Calculated properties

amorphous SiO₂ surface with an OH density of 4.1 nm⁻², reaction [C2H3O2]* + Ti(NMe2)4 → NMe2* + [C2H3O2]Ti(NMe2)3 (Ti(NMe2)4 = tetrakis(dimethylamido)titanium) at a full inhibitor layer of acetic acid (bound by AcOH + OH* → C2H3O2* + H2O; 3.4 per nm²), less one molecule per cell,, A = 1.45 nm² per cell; rev-vdW-DF2//r²SCAN+rVV10 (remark: not checked against measurements; an unconfirmed saddle; one patch of a glass that a learned potential made; the slab has a lower form); energy of the transition state with respect to the separated reactants 0.07 eV; transition-state energy relative to the adsorbed state 0.77 eV